compound	space group	theory	result
MnCrTe₂I	Pnma, orthorhombic	r2SCAN+rVV10	calculated E_g^dir 0.68 eV
Sr₂ZrTiO₆	I4/m, tetragonal	GGA-PBE	theoretical density 5.18 g/cc; energy relative to competing phases 13 meV atom⁻¹; cohesive energy 6.54 eV/atom
Li₄SiO₃(O₂)	P2₁/m, monoclinic	r²SCAN	volume per atom 9 Å3/atom
CsPbLuF6	I4mm	GGA-PBE	magnetic moment 0.0 Bohr magnetons per atom